rhombohedral Ru₃NiSi₄ (R3, No. 146); SevenNet-0 (machine-learned potential); C44: 27.59 GPa; Voigt-Reuss-Hill Poisson ratio ν_VRH: 0.402; speed of sound (longitudinal, polycrystalline): 5.662 km/s; vt (polycrystal): 2.295 km/s; Debye temperature from elastic wave velocities: 331.2 K
monoclinic Cd₃Zn₂Se₃Te₂ (Cm, No. 8), ε_[100] = -2.25%, uniaxial; Stillinger-Weber (force field); volume per atom: 27.6 Å³ per atom
hexagonal Sc₃CoCd (P6₃/mmc, No. 194); MACE-MPA-0 (machine-learned potential); formation energy from the elements: -0.20 eV per atom
Ba2PbTe3 (P-3m1); PBEsol; volume per atom: 39.0 Å³ per atom
tetragonal Hf₂FePdP₂ (P4̄m2, No. 115); HSE06; calculated E_gap: 1.17 eV
tetragonal MnGe₄S₅ (I4, No. 79), alternating spin-up and spin-down (110) planes; HSE06; largest on-site spin moment: 4.497 Bohr magnetons
orthorhombic Cr₂TaMoC₄ (Pmm2, No. 25), ε_[010] = +1.5%, uniaxial; WC; density of electronic states g(E) within roughly 0.2 eV on either side of the Fermi level: 0.493 states/eV per atom
trigonal Cd₂TeCl₂ (P3̄m1, No. 164); rev-vdW-DF2; C33: 30.85 GPa; C44: 11.90 GPa; Voigt-Reuss-Hill Poisson ratio ν_VRH: 0.294; speed of sound (longitudinal, polycrystalline): 2.976 km/s; vt (polycrystal): 1.607 km/s; Debye temperature from elastic wave velocities: 179.1 K